Simulation summary

a single Nb adatom at a close-packed step of Ni(100)
functional: transition-state theory on r2SCAN+rVV10 with RPBE's prefactor
remark: this method missed its lab check on barriers; the adatom is metastable, as it's lower once it enters or rearranges the surface; the prefactor is assumed, and may be tenfold off
rate per path of descending the step by exchange (25 °C): 2400 s⁻¹
rate per path of descending the step by exchange (100 °C): 160000 s⁻¹
rate per path of descending the step by exchange (250 °C): 1.9e+07 s⁻¹
rate per path of descending the step by exchange (400 °C): 2.7e+08 s⁻¹

a single Rh adatom at an A step (with a square microfacet) of Pt(111)
functional: transition-state theory on PBEsol
remark: the same calculation in r2SCAN+rVV10 missed its lab check on barriers; functionals disagree on its spin; the prefactor is assumed, and may be tenfold off
rate per path of descending the step by exchange (25 °C): 6.2e+08 s⁻¹
rate per path of descending the step by exchange (100 °C): 3.3e+09 s⁻¹
rate per path of descending the step by exchange (250 °C): 2.2e+10 s⁻¹
rate per path of descending the step by exchange (400 °C): 6.3e+10 s⁻¹

a single In adatom at an A step (with a square microfacet) of Cu(111)
functional: transition-state theory on PBEsol with r2SCAN+rVV10's prefactor
remark: the same calculation in r2SCAN+rVV10 missed its lab check on barriers; the prefactor is assumed, and may be tenfold off
rate per path of descending the step by exchange (25 °C): 110000 s⁻¹
rate per path of descending the step by exchange (100 °C): 2.7e+06 s⁻¹
rate per path of descending the step by exchange (250 °C): 1e+08 s⁻¹
rate per path of descending the step by exchange (400 °C): 7.7e+08 s⁻¹

single Mo adatom at a B step (with a triangular microfacet) of fcc Co(111)
functional: transition-state theory on r2SCAN+rVV10 with RPBE's prefactor
remark: this method missed its lab check on barriers; the adatom is metastable, as it's lower once it enters or rearranges the surface; functionals disagree on its spin; the prefactor is assumed, and may be tenfold off
rate per path of descending the step by exchange (25 °C): 2e+10 s⁻¹
rate per path of descending the step by exchange (100 °C): 5.4e+10 s⁻¹

single Ti adatom at a triangular-microfacet step edge (B step) on the (111) face of Al
functional: transition-state theory on r2SCAN+rVV10
remark: this method missed its lab check on barriers; the adatom is metastable, as it's lower once it enters or rearranges the surface; functionals disagree on its spin; the prefactor is assumed, and may be tenfold off; only a scale, as the barrier is under 3 kT
rate per path of descending the step by exchange (25 °C): 9.7e+11 s⁻¹
rate per path of descending the step by exchange (100 °C): 1.2e+12 s⁻¹
rate per path of descending the step by exchange (250 °C): 1.5e+12 s⁻¹
rate per path of descending the step by exchange (400 °C): 1.8e+12 s⁻¹

single Ni adatom at a triangular-microfacet step edge (B step) on the (0001) face of Zr
functional: transition-state theory on PBEsol
remark: the same calculation in r2SCAN+rVV10 missed its lab check on barriers; the adatom is metastable, as it's lower once it enters or rearranges the surface; the prefactor is assumed, and may be tenfold off
rate per path of descending the step by exchange (25 °C): 3e+08 s⁻¹
rate per path of descending the step by exchange (100 °C): 2e+09 s⁻¹
rate per path of descending the step by exchange (250 °C): 1.7e+10 s⁻¹
rate per path of descending the step by exchange (400 °C): 5.5e+10 s⁻¹

single adatom of Ir at a step of type A (square microfacet) on Au(111)
functional: transition-state theory on r2SCAN+rVV10
remark: this method missed its lab check on barriers; the adatom is metastable, as it's lower once it enters or rearranges the surface; the prefactor is assumed, and may be tenfold off; only a scale, as the barrier is under 3 kT
rate per path of descending the step by exchange (25 °C): 2.4e+12 s⁻¹
rate per path of descending the step by exchange (100 °C): 2.5e+12 s⁻¹
rate per path of descending the step by exchange (250 °C): 2.6e+12 s⁻¹
rate per path of descending the step by exchange (400 °C): 2.7e+12 s⁻¹

a single Al adatom at a B step (with a triangular microfacet) of Mg(0001)
functional: transition-state theory on PBEsol with r2SCAN+rVV10's prefactor
remark: the same calculation in r2SCAN+rVV10 missed its lab check on barriers; the adatom is metastable, as it's lower once it enters or rearranges the surface; the prefactor is assumed, and may be tenfold off; only a scale, as the barrier is under 3 kT
rate per path of descending the step by exchange (25 °C): 1.3e+12 s⁻¹
rate per path of descending the step by exchange (100 °C): 1.5e+12 s⁻¹
rate per path of descending the step by exchange (250 °C): 1.6e+12 s⁻¹
rate per path of descending the step by exchange (400 °C): 1.7e+12 s⁻¹

single Pd adatom at a close-packed step of Mo(110)
functional: transition-state theory on RPBE with r2SCAN+rVV10's prefactor
remark: the same calculation in r2SCAN+rVV10 missed its lab check on barriers; the prefactor is assumed, and may be tenfold off
rate per path of descending the step by exchange (25 °C): 1.2e-06 s⁻¹
rate per path of descending the step by exchange (100 °C): 0.0053 s⁻¹
rate per path of descending the step by exchange (250 °C): 72 s⁻¹
rate per path of descending the step by exchange (400 °C): 14000 s⁻¹

single Ag adatom at a triangular-microfacet step edge (B step) on the (0001) face of Zn
functional: transition-state theory on RPBE with r2SCAN+rVV10's prefactor
remark: the same calculation in r2SCAN+rVV10 missed its lab check on barriers; the prefactor is assumed, and may be tenfold off; only a scale, as the barrier is under 3 kT
rate per path of descending the step by exchange (25 °C): 4e+11 s⁻¹
rate per path of descending the step by exchange (100 °C): 5.1e+11 s⁻¹
rate per path of descending the step by exchange (250 °C): 6.6e+11 s⁻¹
rate per path of descending the step by exchange (400 °C): 7.6e+11 s⁻¹

single Mo adatom at a close-packed step of V(110)
functional: transition-state theory on RPBE with PBEsol's prefactor
remark: the same calculation in r2SCAN+rVV10 missed its lab check on barriers; the adatom is metastable, as it's lower once it enters or rearranges the surface; the prefactor is assumed, and may be tenfold off
rate per path of descending the step by exchange (25 °C): 4.9e+10 s⁻¹